## SnGe5Si2 in P3m1, Bi substituting for Sn, 1 in 4
AM05 results
remark: doubtful: it includes the strain energy of another functional's geometry
substitution energy E_sub: 0.98 eV

## GeLi2PbS4 in I-42m, aluminum-on-germanium substitution (Al_Ge), substitution level 1/4
DFT (LDA) results
remark: doubtful: it includes the strain energy of another functional's geometry
substitution energy E_sub: -0.70 eV

## MoSeTe in P-6m2, arsenic-on-selenium substitution (As_Se), substitution level 1/8
r2SCAN+rVV10 results
remark: doubtful: it includes the strain energy of another functional's geometry
substitution energy E_sub: 1.29 eV

## Ge5S7Se3 in P3m1, antimony-on-selenium substitution (Sb_Se) (site 2 of 3), substitution level 1/12
PBE+D3(BJ) results
substitution energy E_sub: 0.17 eV

## Hf2SSeTe2 in P3m1, nitrogen-on-sulfur substitution (N_S), substitution level 1/4
PBE+D3(BJ) results
remark: doubtful
substitution energy E_sub: 0.68 eV

## A15 Nb3Ge in Pm-3n, Ga substituting for Ge, 1 in 8
DFT-PBEsol results
substitution energy E_sub: 0.53 eV

## PbSnSSe in R3m, Ga substituting for Sn, 1 in 7
DFT-PBE results
remark: doubtful
substitution energy E_sub: 0.31 eV

## BiSbSe2Te in Cm, phosphorus-on-selenium substitution (P_Se) (site 1 of 4), substitution level 1/12
DFT (LDA) results
substitution energy E_sub: 1.20 eV

## AlIn2O6Sc in P-6m2, fluorine-on-oxygen substitution (F_O) (next to 1 Al), substitution level 1/18
SevenNet-0+D3(BJ) (machine-learned potential) results
substitution energy E_sub: -0.16 eV

## SnPtS4 in P3m1, Ta substituting for Sn (site 1 of 2), 1 in 6
MACE-MPA-0+D3(BJ) (machine-learned potential) results
substitution energy E_sub: -1.32 eV

## As4Ga7Sb3 in R3, selenium-on-arsenic substitution (Se_As) (site 2 of 2), substitution level 1/8
MACE-MPA-0 (machine-learned potential) results
substitution energy E_sub: -0.08 eV

## GaP in I-4m2, As substituting for P, under +2.4% of biaxial strain in the (001) plane, 1 in 16
PET-OMat-S (machine-learned potential) results
substitution energy E_sub: 0.17 eV

## HfN3Ti2 in I4/mmm, vanadium-on-hafnium substitution, substitution level 1/5
MACE-MPA-0 (machine-learned potential) results
substitution energy E_sub: 1.50 eV

## Cu3InO2 in R-3m, fluorine-on-oxygen substitution (F_O), substitution level 1/8
DFT-PBEsol results
substitution energy E_sub: -0.38 eV

## CdZnO2 in R3m, Cl substituting for O (next to 3 Cd and 1 Zn), 1 in 14
WC results
substitution energy E_sub: 1.23 eV

## AlBN2 in P3m1, Si substituting for B, under -1% of biaxial strain in the (0001) plane, 1 in 9
PET-MAD-S 1.6 (machine-learned potential) results
substitution energy E_sub: -0.97 eV

## rock-salt NTi in Fm-3m, oxygen-on-nitrogen substitution (O_N), substitution level 1/16
DFT-r2SCAN results
remark: doubtful: it includes the strain energy of another functional's geometry
substitution energy E_sub: -1.65 eV

## Al2Ga3InN6 in P3m1, manganese-on-aluminum substitution (Mn_Al) (site 2 of 2), substitution level 1/6
DFT (LDA) results
remark: doubtful: it includes the strain energy of another functional's geometry
substitution energy E_sub: 3.99 eV

## Co3Fe5 in Im-3m, nickel-on-cobalt substitution (Ni_Co), substitution level 1/12
PET-OMat-S (machine-learned potential) results
substitution energy E_sub: 0.27 eV

## calcite-type BCrO3, tin-on-chromium substitution (Sn_Cr), substitution level 1/8
DFT-r2SCAN results
substitution energy E_sub: 3.48 eV

## BeI2 in C2/c, lithium-on-beryllium substitution (Li_Be), substitution level 1/10
optB88-vdW results
remark: doubtful: it includes the strain energy of another functional's geometry
substitution energy E_sub: -0.57 eV

## ZrTiN2 in R-3m, Nb substituting for Zr, 1 in 7
RPBE results
remark: doubtful: it includes the strain energy of another functional's geometry
substitution energy E_sub: 1.46 eV

## C2NbSi in P63mc, aluminum-on-silicon substitution (Al_Si), substitution level 1/8
MACE-MPA-0 (machine-learned potential) results
substitution energy E_sub: 0.03 eV

## BaF4Sn in P4/nmm, bismuth-on-tin substitution (Bi_Sn), substitution level 1/4
vdW-DF results
remark: doubtful: it includes the strain energy of another functional's geometry
substitution energy E_sub: 2.55 eV